Calculated properties

SrAuN (C2/m, monoclinic) by r2SCAN+rVV10 => calculated energy band gap 0.00 eV
calcite-type gallium borate by an optimally tuned hybrid with spin-orbit coupling => calculated energy band gap 7.52 eV